r²SCAN gives Rh$_2$InSn (P4/mmm, No. 123) a phonon-limited in-plane resistivity ρ$_{ab}$ at 300 K of 28.65 micro-ohm cm, a phonon-limited electrical resistivity ρ$_c$ at 300 K of 15.56 micro-ohm cm, a total EPC strength λ of 0.676 and an electron MFP at 300 K of 6.536 nm.

GGA-PBEsol gives Y2Pt3PdSi2 (P3m1) (on the lattice of Y2Pt3PdGa2) a phonon-limited in-plane resistivity ρ$_{ab}$ at 300 K of 16.22 micro-ohm cm, a phonon-limited electrical resistivity ρ$_c$ at 300 K of 47.17 micro-ohm cm, a total EPC strength λ of 0.406 and an electron MFP at 300 K of 6.817 nm.

r²SCAN gives RuIrNiAl$_3$ (P3m1, No. 156) a phonon-limited in-plane resistivity ρ$_{ab}$ at 300 K of 8.847 micro-ohm cm, a phonon-limited electrical resistivity ρ$_c$ at 300 K of 8.315 micro-ohm cm, a total EPC strength λ of 0.221 and an electron MFP at 300 K of 29.26 nm.

GGA-PBEsol predicts that AuCu (P$\bar{6}$m2, No. 187) has a phonon-limited in-plane resistivity ρ$_{ab}$ at 300 K of 3.884 micro-ohm cm, a phonon-limited electrical resistivity ρ$_c$ at 300 K of 3.810 micro-ohm cm, a total EPC strength λ of 0.235 and an electron MFP at 300 K of 21.63 nm. In the lab, AuCu (Fm-3m) shows a resistivity of 14 μΩ cm (atomically disordered).

r²SCAN gives Ba$_2$ZnAu (P3m1, No. 156) a phonon-limited in-plane resistivity ρ$_{ab}$ at 300 K of 125.0 micro-ohm cm, a phonon-limited electrical resistivity ρ$_c$ at 300 K of 97.75 micro-ohm cm, a total EPC strength λ of 0.654 and an electron MFP at 300 K of 2.131 nm.

r²SCAN gives HfAu$_2$ (I4/mmm, No. 139) (remark: doubtful) a phonon-limited in-plane resistivity ρ$_{ab}$ at 300 K of 50.32 micro-ohm cm, a phonon-limited electrical resistivity ρ$_c$ at 300 K of 58.79 micro-ohm cm, a total EPC strength λ of 0.586 and an electron MFP at 300 K of 5.647 nm.

GGA-PBEsol gives SrCaSi4 (I-4m2) a phonon-limited in-plane resistivity ρ$_{ab}$ at 300 K of 22.76 micro-ohm cm, a phonon-limited electrical resistivity ρ$_c$ at 300 K of 43.92 micro-ohm cm, a total EPC strength λ of 0.378 and an electron MFP at 300 K of 8.764 nm.

r²SCAN gives GaAlNAs (P3m1, No. 156) (at 6 GPa) a phonon-limited in-plane resistivity ρ$_{ab}$ at 300 K of 39.36 micro-ohm cm, a phonon-limited electrical resistivity ρ$_c$ at 300 K of 52.25 micro-ohm cm, a total EPC strength λ of 0.262 and an electron MFP at 300 K of 17.75 nm.

r²SCAN gives W$_5$Mo$_3$ (P4/mmm, No. 123) a phonon-limited in-plane resistivity ρ$_{ab}$ at 300 K of 5.600 micro-ohm cm, a phonon-limited electrical resistivity ρ$_c$ at 300 K of 6.268 micro-ohm cm, a total EPC strength λ of 0.296 and an electron MFP at 300 K of 16.23 nm.

r²SCAN gives La$_2$Sc$_2$Sn$_2$N (I4/mmm, No. 139) (remark: doubtful) a phonon-limited in-plane resistivity ρ$_{ab}$ at 300 K of 135.8 micro-ohm cm, a phonon-limited electrical resistivity ρ$_c$ at 300 K of 144.9 micro-ohm cm, a total EPC strength λ of 0.407 and an electron MFP at 300 K of 2.263 nm.

r²SCAN predicts that Mg$_2$Sc$_2$Cd$_3$Zn (P$\bar{4}$m2, No. 115) has a phonon-limited in-plane resistivity ρ$_{ab}$ at 300 K of 12.47 micro-ohm cm, a phonon-limited electrical resistivity ρ$_c$ at 300 K of 11.24 micro-ohm cm, a total EPC strength λ of 0.234 and an electron MFP at 300 K of 13.06 nm.

r²SCAN gives Sr$_2$Au (I4/mmm, No. 139) a phonon-limited in-plane resistivity ρ$_{ab}$ at 300 K of 17.46 micro-ohm cm, a phonon-limited electrical resistivity ρ$_c$ at 300 K of 15.85 micro-ohm cm, a total EPC strength λ of 0.282 and an electron MFP at 300 K of 10.48 nm.

r²SCAN predicts that Ca2Zn3 (P-3m1) has a phonon-limited in-plane resistivity ρ$_{ab}$ at 300 K of 14.02 micro-ohm cm, a phonon-limited electrical resistivity ρ$_c$ at 300 K of 23.24 micro-ohm cm, a total EPC strength λ of 0.366 and an electron MFP at 300 K of 9.393 nm.

r²SCAN predicts that Hf$_3$Mo$_2$Pd (P4/mmm, No. 123) (on the lattice of Nb3Mo2Pd) has a phonon-limited in-plane resistivity ρ$_{ab}$ at 300 K of 20.00 micro-ohm cm, a phonon-limited electrical resistivity ρ$_c$ at 300 K of 32.02 micro-ohm cm, a total EPC strength λ of 0.596 and an electron MFP at 300 K of 4.575 nm.

r²SCAN predicts that YScB4 (P6/mmm) has a phonon-limited in-plane resistivity ρ$_{ab}$ at 300 K of 11.53 micro-ohm cm, a phonon-limited electrical resistivity ρ$_c$ at 300 K of 12.72 micro-ohm cm, a total EPC strength λ of 0.365 and an electron MFP at 300 K of 10.95 nm.

GGA-PBEsol predicts that Ta$_3$Zr$_2$CN$_4$ (P3m1, No. 156) (on the lattice of Ta3Nb2CN4) has a phonon-limited in-plane resistivity ρ$_{ab}$ at 300 K of 22.17 micro-ohm cm, a total EPC strength λ of 0.423 and an electron MFP at 300 K of 4.300 nm.